First-principles data

HSE06 on r2SCAN geometries gives a Ga atom (neighbours O at 1.83, 1.86, 1.87 and 2.16 Å; nearest metal Zn at 2.70 Å; 1.83 Å from the defect) at an O vacancy (charge +1; the missing O was bonded to 1 Ga and 2 Zn; nearest metals Zn at 1.8 Å, Ga at 1.8 Å, Zn at 2.3 Å, Zn at 2.6 Å and Zn at 3.2 Å) in amorphous InGaZnO4 (a-InGaZnO4) (remark: not checked against measurements; a learned potential made the glass; it may ionize in a larger cell; this method's Ga and In couplings were 30 to 70% too small in two measured radicals; the isotropic part lacks core polarization; this form is never the stable one in HSE06) an isotropic ⁶⁹Ga hyperfine interaction A_iso of 798 MHz, a ⁶⁹Ga hyperfine tensor eigenvalue closest to zero of 760 MHz, a principal ⁶⁹Ga hyperfine coupling constant of intermediate magnitude of 762 MHz and a largest-magnitude principal component of the gallium-69 hyperfine interaction of 871 MHz.
r2SCAN meta-GGA predicts that a Ga atom (neighbours O at 1.83 and 1.91 Å; H at 1.56 Å; nearest metal Ga at 2.70 Å; 1.12 Å from the defect) at an O vacancy holding one H (charge 0; as H on metal; the missing O was bonded to 3 Ga; nearest metals Ga at 1.1 Å, Ga at 1.8 Å, Ga at 3.0 Å, Ga at 3.5 Å and Ga at 3.7 Å) in amorphous Ga2O3 (a-Ga2O3) (remark: not checked against measurements; a learned potential made the glass; this method's Ga and In couplings were 30 to 70% too small in two measured radicals; the isotropic part lacks core polarization; this form is never the stable one in HSE06) has an isotropic ⁶⁹Ga hyperfine interaction A_iso of 76.0 MHz, a ⁶⁹Ga hyperfine tensor eigenvalue closest to zero of 1.0 MHz, a principal ⁶⁹Ga hyperfine coupling constant of intermediate magnitude of -2.0 MHz and a largest-magnitude principal component of the gallium-69 hyperfine interaction of 229 MHz.
HSE06 on r2SCAN geometries predicts that a Ga atom (neighbours O at 1.83, 1.84, 1.85 and 1.89 Å; nearest metal Zn at 3.00 Å; 3.2 Å from the defect) at interstitial H (charge 0; as H on metal; nearest metals Zn at 1.7 Å, Zn at 1.8 Å, Ga at 3.2 Å, Ga at 3.3 Å and Ga at 3.3 Å) in amorphous Ga-Zn oxide (Ga:Zn = 1:1) (remark: a learned potential made the glass; the structure isn't a minimum in HSE06; this method's Ga and In couplings were 30 to 70% too small in two measured radicals; the isotropic part lacks core polarization; this form is never the stable one in HSE06) has an isotropic ⁶⁹Ga hyperfine interaction A_iso of -21.6 MHz, a ⁶⁹Ga hyperfine tensor eigenvalue closest to zero of -20.7 MHz, a principal ⁶⁹Ga hyperfine coupling constant of intermediate magnitude of -21.5 MHz and a largest-magnitude principal component of the gallium-69 hyperfine interaction of -22.5 MHz.
LAK on r2SCAN geometries gives a Ga atom (neighbours O at 1.80, 1.83, 1.88 and 1.90 Å; nearest metal Ga at 3.06 Å; 4.47 Å from the defect) at an O vacancy (charge +1; the missing O was bonded to 3 Ga; nearest metals Ga at 1.7 Å, Ga at 1.7 Å, Ga at 1.9 Å, Ga at 3.2 Å and Zn at 3.3 Å) in amorphous Ga-Zn-O with Ga:Zn = 5:1 (remark: not checked against measurements; a learned potential made the glass; the isotropic part lacks core polarization; this form is never the stable one in HSE06) an isotropic ⁶⁹Ga hyperfine interaction A_iso of 175 MHz, a ⁶⁹Ga hyperfine tensor eigenvalue closest to zero of 167 MHz, a principal ⁶⁹Ga hyperfine coupling constant of intermediate magnitude of 168 MHz and a largest-magnitude principal component of the gallium-69 hyperfine interaction of 191 MHz.
LAK on r2SCAN geometries gives a Ga atom (neighbours O at 1.84, 1.88 and 1.88 Å; nearest metal Ga at 2.80 Å; 1.82 Å from the defect) with the most spin in its sphere at an O vacancy (charge +1; the missing O was bonded to 1 In and 2 Ga; nearest metals Ga at 1.8 Å, Ga at 2.0 Å, In at 2.1 Å, Ga at 3.6 Å and Ga at 3.6 Å) in amorphous In-Ga oxide (In:Ga = 1:5) (remark: not checked against measurements; a learned potential made the glass; the isotropic part lacks core polarization; this form is never the stable one in HSE06) an isotropic ⁶⁹Ga hyperfine interaction A_iso of 1856 MHz, a ⁶⁹Ga hyperfine tensor eigenvalue closest to zero of 1789 MHz, a principal ⁶⁹Ga hyperfine coupling constant of intermediate magnitude of 1790 MHz and a largest-magnitude principal component of the gallium-69 hyperfine interaction of 1990 MHz.
HSE06 on r2SCAN geometries predicts that a Ga atom (neighbours O at 1.86, 1.86 and 1.88 Å; nearest metal Zn at 3.05 Å; 1.71 Å from the defect) with the most spin in its sphere at an O vacancy (charge +1; the missing O was bonded to 1 In, 1 Ga and 1 Zn; nearest metals Ga at 1.7 Å, Zn at 2.0 Å, In at 2.5 Å, Ga at 3.1 Å and In at 3.4 Å) in amorphous In-Ga-Zn oxide (In:Ga:Zn = 1:3:2) (remark: not checked against measurements; a learned potential made the glass; this method's Ga and In couplings were 30 to 70% too small in two measured radicals; the isotropic part lacks core polarization; this form is never the stable one in HSE06) has an isotropic ⁶⁹Ga hyperfine interaction A_iso of 1539 MHz, a ⁶⁹Ga hyperfine tensor eigenvalue closest to zero of 1474 MHz, a principal ⁶⁹Ga hyperfine coupling constant of intermediate magnitude of 1475 MHz and a largest-magnitude principal component of the gallium-69 hyperfine interaction of 1667 MHz.
LAK on r2SCAN geometries predicts that a Ga atom (neighbours O at 1.80, 1.86 and 1.88 Å; H at 1.61 Å; nearest metal In at 3.02 Å; 1.61 Å from the defect) at an O vacancy holding one H (charge 0; as H on metal; the missing O was bonded to 1 In and 2 Ga; nearest metals Ga at 1.9 Å, In at 2.6 Å, Ga at 2.7 Å, In at 3.0 Å and In at 3.6 Å) in amorphous mixed oxide of indium, gallium and zinc in the atomic proportions 1:2:1 (remark: not checked against measurements; a learned potential made the glass; the isotropic part lacks core polarization; this form is never the stable one in HSE06) has an isotropic ⁶⁹Ga hyperfine interaction A_iso of 248 MHz, a ⁶⁹Ga hyperfine tensor eigenvalue closest to zero of 237 MHz, a principal ⁶⁹Ga hyperfine coupling constant of intermediate magnitude of 238 MHz and a largest-magnitude principal component of the gallium-69 hyperfine interaction of 270 MHz.